Simulation summary

monoclinic C$_{12}$H$_{16}$N$_2$O$_4$S$_2$ (space group No. 4) / r2SCAN+rVV10 / ΔE$_f$: -0.29 eV/atom
tetragonal Ba$_5$PdSe$_4$ (space group No. 139) / r2SCAN+rVV10 / first-order pressure coefficient of the electronic gap: -59.6 meV/GPa / calculated bandgap volume deformation potential α$_V$: 2.32 eV / calculated logarithmic volume derivative of the minimum direct bandgap: 2.32 eV / inverse volume compressibility: 38.9 GPa
tetragonal barium arsenide (Ba$_3$As$_2$) (space group No. 122) / r2SCAN+rVV10 / electron effective mass: 0.53 m_e
monoclinic IrPS (space group No. 14) / r2SCAN / effective mass of holes at an angle of 4° to [10$\bar{1}$]: 0.22 m_e / effective mass of holes at an angle of 4° to [101]: 0.53 m_e / b-axis hole mass m$_h$,b: 0.89 m_e
monoclinic ZrPt$_2$Zn$_2$ (space group No. 11) / r2SCAN / ε″ (interband, 0.5 eV): 43 / ε″ (interband, 0.75 eV): 36 / ε″ (interband, 1 eV): 26 / ε″ (interband, 1.25 eV): 27 / ε″ (interband, 1.5 eV): 22 / ε″ (interband, 2 eV): 18
monoclinic Ga(NH$_3$)$_3$F$_3$ (space group No. 14) / r2SCAN+rVV10 / b-axis hole mass m$_h$,b: 9.1 m_e / m$_h$* along a: 29 m_e
monoclinic InSbSe (space group No. 8) / r2SCAN+rVV10 / volume per atom: 29.5 Å^3/atom
orthorhombic CuAuAl (space group No. 40) / r2SCAN / electric field gradient (EFG) V$_{zz}$ at copper nuclei: -2.69 ×10²¹ V/m² / η$_Q$(Cu): 0.02 / magnitude of e²qQ/h at the Cu site: 14.3 MHz / position of the highest-frequency peak in the copper NQR spectrum: 7.17 MHz / electric field gradient (EFG) V$_{zz}$ at aluminum nuclei: -0.62 ×10²¹ V/m² / η$_Q$(Al): 0.53